When the band of the Si-H stretch of SiH bonded to Ge and two Si (one mode per cell) at the reacting site after the step Ge2H6(g) → Ge2H5* + H* (at the two atoms of one dimer (bare Si and bare Ge)) on otherwise hydrogen-saturated 2×1 silicon (001) surface (cell area 2.4 nm²) is calculated with DFT (PBEsol) (remark: not checked against measurements; the product may have lower forms), the infrared band strength per cell for out-of-plane polarisation is 10 km/mol.
We ran DFT (PBEsol) on the band of the bend of OH bonded to Hf and Si (one mode per cell) at the reacting site before the step O-HfBr3* + H2O → O-HfBr2(OH)* + HBr (earlier: HfBr4 binds at O-H and loses Br as HBr) on (101) surface of α-cristobalite SiO2 with 4.9 Q³ silanols/nm² (cell area 1.6 nm²) (remark: not checked against measurements) and found that its infrared band strength per cell for out-of-plane polarisation is 110 km/mol.
We ran r²SCAN+rVV10 on the band of the antisymmetric C-H stretch of CH3 bonded to N (mixed with the antisymmetric C-H stretch of CH3 bonded to C; the higher in wavenumber of 2 such; 2 modes per cell) at the reacting site after the step N-H* + Mo(NtBu)2(NMe2)2 → N-Mo(NtBu)2(NMe2)* + HNMe2 on NH2/NH-terminated β-Si3N4(0001) (6.0 NH2 nm⁻², 6.0 NH nm⁻²) (cell area 1.5 nm²) (remark: not checked against measurements; the product may have lower forms) and found that its infrared band strength per cell for out-of-plane polarisation is 3.6 km/mol.